## cubic ordered Mg$_{0.75}$Cd$_{0.25}$O (Pm-3m), cell parameters taken from Mg$_{3}$NiO$_{4}$
LAK results
remark: doubtful
harmonic mean of the directional hole effective masses: 0.585 m0

## cubic LiRhNiBi (F-43m)
PBEsol results
V/N: 14.9 A^3/atom

## hexagonal ordered Hg$_{0.75}$Cd$_{0.25}$ (P6$_{3}$/mmc)
revPBE+D3(BJ) results
calculated band gap: 0.00 eV

## monoclinic ordered Hf$_{1.5}$Zr$_{0.5}$CN (C2/m), -1.2% (001) biaxial strain
PET-OMat-S (machine-learned potential) results
ΔE vs. the undeformed cell: 5.963 meV per atom
⟨σ$_{∥}$⟩ (tension positive): -6.590 GPa